r²SCAN gives a neutral O vacancy defect (VO) (next to 2 Ta) in NbTa3K4O12 (Im-3m, No. 229) (periodic cell with 40 atoms) (remark: doubtful: the moment doesn't fit the electron count, so bands are partly filled on this k-mesh) a cell spin magnetic moment of 1.292 Bohr magnetons and a maximum site-projected spin moment of 0.083 Bohr magnetons.

HSE06 predicts that neutral He in an interstitial position (He_{i}) in GaK (Pnma, No. 62) (32-atom supercell, Ga-rich conditions) (remark: doubtful: it includes the strain energy of another functional's geometry) has a defect formation enthalpy ΔH_f of 0.31 eV.

HSE06 gives S incorporated on the O sublattice (SO) in BiY2O2 (I4/mmm, No. 139) (substituted fraction x = 1/10) a substitutional energy of 4.81 eV.

PBEsol gives the (10-10) surface of MgCd2Se3 (P-3m1) (10.3 Å film) an ionization potential (IP) of 5.00 eV.